DFT results

formula & symmetry & case & method & remark & specific surface energy [J m⁻²] \\
\hline
orthorhombic Ca$_2$Pd$_2$Ge (100) surface & Fdd2, no. 43 & 4.9 Å film & PET-OMat-S (machine-learned potential) & - & 0.97 \\
orthorhombic InGa$_2$PAs$_2$ (100) surface & Imm2, no. 44 & 6.1 Å film & r²SCAN & - & 0.75 \\
monoclinic Al$_2$GeSiO$_7$ (010) surface & Cm, no. 8 & 7.8 Å film & SevenNet-0+D3(BJ) (machine-learned potential) & - & 1.79 \\
TaW & Cmme & (010) surface, 11.5 Å film & GGA-PBEsol & - & 3.05 \\
rhombohedral ordered Ga$_{0.2}$Al$_{0.8}$P$_{0.2}$Sb$_{0.8}$ (11-20) surface & R3m, no. 160 & 8.5 Å film & GGA-PBE & doubtful: it includes the strain energy of another functional's geometry & 0.51 \\
L1₁-ordered PtCu (10-10) surface & - & 6.3 Å film & EAM (force field) & - & 2.58 \\
trigonal Ag$_2$LiCl$_2$Br (11-20) surface & P3m1, no. 156 & 5.8 Å film & LAK & doubtful: it includes the strain energy of another functional's geometry & 0.30 \\
monoclinic ordered Sn$_{0.5}$Ge$_{0.5}$Te (010) surface & Cm, no. 8 & 4.3 Å film & GGA-PBE & doubtful: it includes the strain energy of another functional's geometry & 0.15 \\
hcp Hf (11-20) surface & P6$_3$/mmc, no. 194 & 4.8 Å film & GGA-PBE & - & 1.81 \\
tetragonal ordered W$_{0.5}$Mo$_{0.5}$Ge$_{0.5}$Si$_{1.5}$ (110) surface & P4mm, no. 99 & 9.1 Å film & PW91 & doubtful: it includes the strain energy of another functional's geometry & 1.97 \\
Si2CGe & Pmc21 & (110) surface, 6.0 Å film & PET-MAD-S 1.6 (machine-learned potential) & - & 1.07 \\
L10-ordered MnGa (110) surface & - & 15.3 Å film & GGA-PBE & - & 1.38 \\
ecandrewsite (ZnTiO$_3$) & - & (0001) slab, 9.2 Å film & r²SCAN & doubtful: it includes the strain energy of another functional's geometry & 0.75 \\
rhombohedral CuCrS$_2$ (11-20) surface & R3m, no. 160 & 3.5 Å film & MACE-MPA-0 (machine-learned potential) & - & 0.40 \\
B20 PtAl & P213 & (001) surface, 7.3 Å film & GGA-PBEsol & - & 1.64 \\
monoclinic ordered GeS$_{0.5}$Te$_{0.5}$ (010) surface & Cm, no. 8 & 4.0 Å film & PET-OMAD-S (machine-learned potential) & - & 0.25 \\